Simulation summary

## CHCHCHCHCHO* → CHCHCHCHCO* + H* on Rh(111)
RPBE//rev-vdW-DF2 results
remark: not checked against measurements
reaction energy relative to isolated adsorbed species, without coadsorbate interactions: -0.46 eV

## decomposition of adsorbed Ru(CO)<sub>3</sub> to adsorbed Ru(CO)<sub>2</sub> and adsorbed CO on the Ru(10-15) surface
rev-vdW-DF2 results
remark: this method puts whole depositions too far uphill
reaction energy relative to isolated adsorbed species, without coadsorbate interactions: -0.32 eV

## bare Mo(110), reaction Si(OH)(OtBu)3 → C12H27O4Si* + H* (by O-H scission; Si(OH)(OtBu)3 = tris(tert-butoxy)(hydroxy)silane), 1.12 nm² cell
optB88-vdW//r2SCAN+rVV10 results
remark: not checked against measurements
E(adsorbed products) − E(separated reactants), with the surface annealed: -3.43 eV

## dissociation of adsorbed SiH<sub>3</sub>SiH<sub>2</sub> into adsorbed SiH<sub>3</sub> and SiH<sub>2</sub> on the Si-terminated Mo<sub>5</sub>Si<sub>3</sub>(110) surface
rev-vdW-DF2 results
remark: not checked against measurements
reaction energy relative to isolated adsorbed species, without coadsorbate interactions: -0.67 eV

## Co (0001), bare, reaction Ru(dmbd)(CO)3 → Ru(CO)3* + dmbd* (Ru(dmbd)(CO)3 = tricarbonyl(2,3-dimethylbutadiene)ruthenium), 0.84 nm² cell
rev-vdW-DF2//r2SCAN+rVV10 results
remark: not checked against measurements
energy change of reaction from isolated reactants to adsorbed products: -2.63 eV

## amorphous SiO2 with 4.1 OH per nm², reaction O-[C3H9Si]* + HfCp2Cl2 → O-Hf(C5H5)2Cl* + [C3H9Si]Cl (HfCp2Cl2 = dichlorobis(cyclopentadienyl)hafnium) at a full inhibitor layer of (dimethylamino)trimethylsilane (bound by SiMe3(NMe2) + H* → SiC3H9* + C2H7N; 2.8 per nm²), 1.45 nm² cell
r2SCAN+rVV10 results
remark: not checked against measurements; one patch of a glass that a learned potential made; the slab has a lower form
energy change of reaction from isolated reactants to adsorbed products: 0.31 eV
reaction energy between isolated reactants and isolated products: 0.32 eV

## W (110), bare, reaction HfCl4 → HfCl3* + Cl* at a full inhibitor layer of (dimethylamino)trimethylsilane (bound by SiMe3(NMe2) → SiC5H14N* + ½ H2; 2.0 per nm²), 1.48 nm² cell
rev-vdW-DF2//r2SCAN+rVV10 results
remark: not checked against measurements; the inhibitors move aside, over an unknown barrier
energy change of reaction from isolated reactants to adsorbed products: -1.31 eV

## otherwise clean Si(001)-2×1 with rebonded SB steps, reaction H* + H* → H2(g) (recombinative desorption) at two neighbouring rebonded atoms at a step's foot (Ge-H and Ge-H), 4.73 nm² cell
rev-vdW-DF2//r2SCAN+rVV10 results
remark: not checked against measurements; a structure isn't fully relaxed; the steps were kept buckled, though a level form with spins is lower in some methods
ΔE to the non-interacting products (reaction energy): 1.08 eV
ΔE<sub>rxn</sub> (adsorbed products, before desorption): 1.01 eV
E<sub>des</sub> (product): 0.07 eV

## the reaction SiH2OC(CH3)(CHC(CH3)(O))* → acac* + SiH2* on Cu(111), acac: acetylacetonate
rev-vdW-DF2 results
remark: not checked against measurements
reaction energy relative to isolated adsorbed species, without coadsorbate interactions: 0.68 eV

## CN* → C* + N* on Al/Ni-terminated NiAl(110)
RPBE//rev-vdW-DF2 results
remark: not checked against measurements
reaction energy relative to isolated adsorbed species, without coadsorbate interactions: 0.37 eV